Calculated properties

compound & case & functional & remark & shortest Mg–O bond length [Å] & longest Mg-O bond distance [Å] & Mg–O bond length to the adsorbate [Å] \\
\hline
pristine MgO(100) & surface Mg atom (bonded to 5 O, and to O of the adsorbate; 0.1 Å above the adsorbate-free surface's top heavy atom; one of 2 alike) beside reacted HCOOH (split into CHO2 (on Mg) and H (on O)), adsorption density 0.71 nm⁻² & r²SCAN+rVV10 & other products may be lower & 2.02 & 2.30 & 2.08 \\